{"formula": "HCOOH* → COOH* + H* on Mo(321) precovered with 6.3 Br/nm²", "case": "1.11 nm² cell", "xc": "harmonic transition-state theory on rev-vdW-DF2", "remark": "this method missed its lab check on clean surfaces' barriers", "log10(k_f/s⁻¹) at 200 °C": 9.2, "log10(k_f/s⁻¹) at 300 °C": 9.8, "log10(k_f/s⁻¹) at 400 °C": 10.2, "log10 k_b (s⁻¹ per site, unit coverages) at 300 °C": 3.9}
{"formula": "the reaction SiBrI* → SiI* + Br* on Mo/Si-terminated tetragonal MoSi2(110)", "xc": "harmonic transition-state theory on rev-vdW-DF2", "remark": "this method missed its lab check on barriers; no saddle, as the path falls straight to the products", "log10(k_f/s⁻¹) at 200 °C": 12.3, "log10(k_f/s⁻¹) at 300 °C": 12.3, "log10(k_f/s⁻¹) at 400 °C": 12.3, "log10 k_b (s⁻¹ per site, unit coverages) at 300 °C": 10.7}